TiTaNbCo9 (space group Amm2), -4.5% uniaxial strain along [001]
functional: r2SCAN meta-GGA
remark: doubtful: the average over energy may be far from the value at the Fermi level itself, and can even change the other way
DOS within ~0.4 eV of EF: 0.936 states/eV per atom

Sn2Si4C5Ge (space group Pm), -2.4% uniaxial strain along [100]
functional: r2SCAN meta-GGA
DOS within ~0.4 eV of EF: 0.085 states/eV per atom
E_strained − E_unstrained: 4.908 meV/atom
uniaxial stress (tension positive): -4.759 GPa